Formula  Space group  Method  Result
Ti2IrNiSi2  Pmn21  r²SCAN  formation energy -0.96 eV/atom
hexagonal AgPbY  P-62m  PET-MAD-S 1.6 (machine-learned potential)  volume 24.6 Å³/atom